First-principles data

DFT-r2SCAN run on AgRbH₂Br₄ in No. 23 finished: me* = 0.39 m_0
DFT-PBEsol run on SnPb₂Mg₂S₅ in No. 166, (112̄0) surface plane, slab thickness = 5.9 Å finished: mean nearest-neighbour distance = 2.558 Å, film thickness measured between the outermost atomic centers = 4.644 Å, min. internuclear distance = 2.402 Å